Calculated properties

Formula & Symmetry & System & Functional & Result \\
\hline
K3TaO8 & #121 & strontium replacing potassium (Sr_K) (4-fold site), site fraction 1/6 & r²SCAN & net spin magnetisation per cell 1 Bohr magnetons; highest spin moment of any atom 0.117 Bohr magnetons \\
EuMg2Bi2 & #164 & - & PBEsol & heat of formation -0.59 eV/atom \\